Calculated properties

SrAgIO6 (space group P312) was studied in r²SCAN, where its VB1–VB2 splitting in the spin channel of the VBM equals 0.00 eV.